{"formula": "Ge7S2SeTe4", "sg": "#160", "xc": "r2SCAN", "calculated energy gap [eV]": 0.29}
{"formula": "intermetallic BaEu2Cu6Al3", "sg": "#12", "case": "+3.6% biaxial strain in the (010) plane", "xc": "HSE12s", "calculated energy gap [eV]": 0.00}
{"formula": "Ti3Nb2V2N7 (titanium niobium vanadium nitride)", "sg": "#160", "case": "at 20 GPa", "xc": "PBEsol", "calculated energy gap [eV]": 0.00}
{"formula": "ScSiIO6", "sg": "#149", "xc": "M05", "calculated energy gap [eV]": 3.45}
{"formula": "MgVI4 (magnesium vanadium iodide)", "sg": "#10", "xc": "PBEsol", "calculated energy gap [eV]": 0.93}
{"formula": "orthorhombic molybdenum monoboride", "case": "+1.6% uniaxial strain along [010]", "experimental value": "unstrained MoB (β, Cmcm): band gap = 0 eV (metallic, no gap)", "xc": "HSE06", "calculated energy gap [eV]": 0.00}
{"formula": "Rb2LaYO4", "sg": "P2/m", "xc": "PBEsol", "calculated energy gap [eV]": 3.07}
{"formula": "In2O3 (indium oxide)", "sg": "#36", "case": "+3% biaxial strain in the (001) plane, other dimensions held", "experimental value": "unstrained In2O3 (cubic bixbyite, Ia-3): optical gap = 3.75 eV", "xc": "GW (G₀W₀@HSE06)", "calculated energy gap [eV]": 3.15}